Zn_6 on bare Si(100)-p(2×2) with tilted (buckled) dimers, best structure from the search, no reaction with the substrate
functional: PBEsol
remark: the same calculation in r2SCAN+rVV10 missed its lab check
energy gain per atom on clustering of isolated adatoms (positive if clustering is favorable): 0.27 eV
binding energy of one atom to the rest of the adsorbed cluster, relative to an isolated adatom (positive if bound): 0.65 eV
ΔE per atom relative to bulk metal: -0.08 eV
mean adsorption energy per atom relative to free atoms (positive = exothermic): 1.66 eV
E_frag (4 + 2 atoms, fragments adsorbed): 1.03 eV
E_frag (3 + 3 atoms, fragments adsorbed): 1.24 eV

Mg_n cluster (n = 3) adsorbed on a 1T-phase PtSe2 monolayer, best structure from the search, no reaction with the substrate
functional: rev-vdW-DF2
remark: the same calculation in r2SCAN+rVV10 missed its lab check; rests on an intact structure that is metastable against reacting with the surface
energy gain per atom on clustering of isolated adatoms (positive if clustering is favorable): 0.05 eV
binding energy of one atom to the rest of the adsorbed cluster, relative to an isolated adatom (positive if bound): 0.18 eV
ΔE per atom relative to bulk metal: 0.52 eV
mean adsorption energy per atom relative to free atoms (positive = exothermic): 0.85 eV

Ag_n cluster (n = 4) on silylated α-cristobalite SiO2(101) (OSiMe3 coverage 2.4 nm⁻², OH coverage 2.4 nm⁻²), best structure from the search, no reaction with the substrate
functional: r2SCAN+rVV10
remark: this method missed its lab check; an atom lies within the surface; may include a change of the surface itself; the flat form isn't level
energy gain per atom on clustering of isolated adatoms (positive if clustering is favorable): 1.17 eV
binding energy of one atom to the rest of the adsorbed cluster, relative to an isolated adatom (positive if bound): 1.80 eV